Crystal; Symmetry; System; Theory; Remark; Result
monoclinic LuNbO4 (lutetium niobium oxide); P2/c, no. 13; -; r2SCAN; -; "ρ 7.766 g/cc; mean nearest-neighbour distance 1.961 Å; a-axis lattice constant 5.057 Å; unit-cell parameter b 5.362 Å; lattice constant c 5.257 Å; angle between the a and c axes of the conventional cell 95.28 °"
MnTe2; -; (001) film, about 8 Å thick; PBE; -; work function 4.89 eV
rhombohedral PtNiCuAl3 intermetallic; R3m, no. 160; Zn substitutional on Al (next to 3 Al, 3 Cu, 3 Ni and 1 Pt), 1 in 12; PET-MAD-S 1.6 (machine-learned potential); -; substitutional energy 0.71 eV
tetragonal ScAlN2 (scandium aluminum nitride); P-4m2, no. 115; -; revTPSS; -; "direction-averaged hole mass mh (harmonic mean) 1.904 m₀; mixing energy relative to AlN and ScN in the F-43m structure 117.3 meV/atom"
rhombohedral PtAu4 intermetallic; R-3m, no. 166; Pb substitutional on Pt, 1 in 7; PBEsol; -; DOS near EF (about ±0.4 eV) 0.360 states/eV per atom
trigonal AsI3; P-31m, no. 162; 2D sheet, 1 layer; PBE+D3(BJ); -; electron affinity (EA) 3.91 eV
hexagonal MnSb (manganese antimonide); P63/mmc, no. 194; (11-20) surface, 8.0 Å film; PBEsol; -; work function 4.36 eV
orthorhombic Mo3ReS8 (molybdenum rhenium sulfide); Pmm2, no. 25; As substitutional on S (site 3 of 4), 12.5% As; r2SCAN+D3(BJ); -; "a-axis lattice constant 3.167 Å; unit-cell parameter b 12.47 Å; lattice constant c 5.474 Å; average bond length at the dopant site (3 nearest neighbors) 2.550 Å; atomic volume change ΔΩ/Ω0 1.172 %"
tetragonal Ba5Ge3 (barium germanide); P4/ncc, no. 130; -; rev-vdW-DF2; doubtful: the average over energy may be far from the value at the Fermi level itself, and can even change the other way; DOS near EF (about ±0.4 eV) 0.601 states/eV per atom
ScZnAlO4; R3m; Li substituting for Zn, under -3% of biaxial strain in the (0001) plane (on the ordered crystal's own axes), 1 in 4; PBE; doubtful; "net spin magnetisation per cell 0.968 Bohr magnetons; highest spin magnetic moment among all atomic sites 0.141 Bohr magnetons"
FeNiB2; Pmn21; (100) surface, 9.2 Å film; PBEsol; doubtful; E_surf 3.39 J m-2
hexagonal TaNbN2 (tantalum niobium nitride); P-6m2, no. 187; (11-20) surface, 8.9 Å film; PBE; -; theoretical electronic band gap 0.00 eV
tetragonal WMoN2 (tungsten molybdenum nitride); I4mm, no. 107; (110) surface, 8.0 Å film; PBE; -; "mean nearest-neighbour distance 2.018 Å; vertical distance between the film's topmost and bottommost nuclei 6.265 Å; smallest interatomic separation 1.978 Å"
Mn2CoPtNi12; I4/mmm; -; PBE; -; "ρ 9.625 g/cc; mean nearest-neighbour distance 2.506 Å; a-axis lattice constant 5.066 Å; lattice constant c 14.37 Å; average bond length from Co to its 12 closest atoms 2.519 Å; average bond length from Pt to its 12 closest atoms 2.552 Å"
rhombohedral IrCo3Si4 (iridium cobalt silicide); R3, no. 146; Fe substitutional on Ir, 1 in 4; PBEsol; doubtful; "net spin magnetisation per cell 0.257 Bohr magnetons; highest spin magnetic moment among all atomic sites 0.069 Bohr magnetons"
monoclinic In2GaAlAs3P; Cm, no. 8; (010) surface, 8.2 Å film; PBEsol; -; E_surf 0.65 J m-2